Simulation summary

PbSSeZn in R3m, no. 160 was studied in DFT (PBE) (remark: doubtful: the cell is unstable against strain in DFT), where its elastic stiffness coefficient c11 equals 52.06 GPa, its elastic stiffness coefficient c12 equals 30.05 GPa, its elastic stiffness coefficient c13 equals 26.08 GPa, its elastic stiffness coefficient c33 equals 53.43 GPa and its elastic stiffness coefficient c44 equals -16.68 GPa.